DFT results

Task: estimate the transition-state theory on r²SCAN+rVV10 result for an adsorbed Zn monomer at a type-B step (triangular microfacet) on Ag(111) (remark: this method missed its lab check on barriers; the prefactor is assumed, and may be tenfold off; only a scale, as the barrier is under 3 kT).
Answer: Γex per path for step descent at 100 °C 8.5e+10 s⁻¹, Γex per path for step descent at 250 °C 2e+11 s⁻¹ and Γex per path for step descent at 400 °C 3.2e+11 s⁻¹

Task: estimate the transition-state theory on RPBE with r²SCAN+rVV10's prefactor result for a single Sn adatom at a close-packed step of Au(100) (remark: the same calculation in r2SCAN+rVV10 missed its lab check on barriers; the prefactor is assumed, and may be tenfold off).
Answer: Γex per path for step descent at 25 °C 7600 s⁻¹, Γex per path for step descent at 100 °C 380000 s⁻¹, Γex per path for step descent at 250 °C 3.3e+07 s⁻¹ and Γex per path for step descent at 400 °C 3.9e+08 s⁻¹